Simulation summary

rock-salt YAs in Fm-3m | GGA-PBEsol | E_f -1.59 eV per atom; vs expt.: formation enthalpy -77.4 kcal/mol, or -1.68 eV/atom (NaCl structure)
HfSi6C7 in #160 | GGA-PBEsol | E_f -0.17 eV per atom